Simulation summary

| Crystal | System | Functional | Remark | Result |
|---|---|---|---|---|
| the reaction Ru(acac)3* → Ru(CH3C(O)CHC(CH2)O)(acac)2* + H* on Ru(0001) precovered with 23.9 B per nm² | 1.59 nm² cell, acac: acetylacetonate | harmonic transition-state theory on rev-vdW-DF2 | this method missed its lab check on clean surfaces' barriers; the surface itself rearranges; the layer rearranges into a lower form than its reference; the search may have missed a lower arrangement of the layer; may be too fast, as any rise to the separated fragments isn't counted | decadic logarithm of the forward rate coefficient in s⁻¹ at 200 °C 1.6; decadic logarithm of the forward rate coefficient in s⁻¹ at 300 °C 3.6; decadic logarithm of the forward rate coefficient in s⁻¹ at 400 °C 5.0; reactive sticking coefficient at 300 °C (log10) -2.3 |
| reaction Co(iPr-amd)2* → Co(CH3CH(CH3)NC(CH2)NCH(CH3)CH3)(iPr-amd)* + H* on Si-terminated CoSi2(111) precovered with 16.1 Si per nm² | 1.49 nm² cell, iPr-amd: N,N'-diisopropylacetamidinate | harmonic transition-state theory on optB88-vdW//rev-vdW-DF2 | the same calculation in rev-vdW-DF2 missed its lab check on clean surfaces' barriers; may be too fast, as any rise to the separated fragments isn't counted | decadic logarithm of the forward rate coefficient in s⁻¹ at 200 °C 2.8; decadic logarithm of the forward rate coefficient in s⁻¹ at 300 °C 4.7; decadic logarithm of the forward rate coefficient in s⁻¹ at 400 °C 6.0; reactive sticking coefficient at 300 °C (log10) -0.2 |
| splitting of chemisorbed SiI2N(CH3)2 into adsorbed SiIN(CH3)2 and an iodine adatom on Si-terminated Mo5Si3(110) | - | harmonic transition-state theory on RPBE//rev-vdW-DF2 | - | decadic logarithm of the forward rate coefficient in s⁻¹ at 200 °C 11.8; decadic logarithm of the forward rate coefficient in s⁻¹ at 300 °C 12.0; decadic logarithm of the forward rate coefficient in s⁻¹ at 400 °C 12.1; log10 kb (s⁻¹ per site, unit coverages) at 300 °C 0.5 |
| the reaction Co(CO)4* → Co(CO)3* + CO* on Al/Co-terminated CoAl(110) precovered with 3.3 C2H5 per nm² | 0.91 nm² cell | harmonic transition-state theory on r2SCAN+rVV10//rev-vdW-DF2 | the same calculation in rev-vdW-DF2 missed its lab check on clean surfaces' barriers; it may split as it lands; the barrier may be too high, as the path starts above the reactants' lowest state; the slab's lower magnetic state isn't used; may be too fast, as any rise to the separated fragments isn't counted | decadic logarithm of the forward rate coefficient in s⁻¹ at 200 °C 2.8; decadic logarithm of the forward rate coefficient in s⁻¹ at 300 °C 4.5; decadic logarithm of the forward rate coefficient in s⁻¹ at 400 °C 5.7 |